## silicon occupying nickel sites at a Σ7 (321)/[-111] symmetrical tilt boundary in NiAl with the CsCl structure, 3.26 solute atoms/nm²
r²SCAN results
remark: the solute changed the boundary's structure
shortest Si-Ni distance: 2.29 Å
shortest Si-Al distance: 2.48 Å
expansion normal to the boundary, relative to the clean one: 0.29 Å